Simulation summary

formula; space group; system; functional; remark; superconducting transition temperature at a doping of 0.1 holes per atom [K]; superconducting transition temperature from anisotropic theory with 0.1 holes per atom [K]; λ_ep (hole-doped, 0.1 h⁺/atom); logarithmically averaged phonon frequency ω_ln for hole doping of 0.1 per atom [meV]
stannite-type copper magnesium tin sulfide; -; carriers: holes, per-atom: 0.1; PBEsol; -; 0.0; 0.0; 0.20; 13.7
zinc-blende ZnTe; -; carriers: holes, per-atom: 0.1; PBEsol; -; 0.0; 0.0; 0.26; 9.3
CdAlSbTe; R3m; carriers: holes, per-atom: 0.1; PBEsol; -; 0.0; 0.0; 0.33; 9.5
rubidium lanthanum cadmium telluride RbLaCdTe3; Cmcm; carriers: holes, per-atom: 0.1; PBEsol; -; 0.2; 0.2; 0.40; 4.5
calcium zinc selenide CaZn3Se4; I-42m; carriers: holes, per-atom: 0.1; PBEsol; the doped crystal may be unstable; 2.8; 2.9; 0.80; 5.8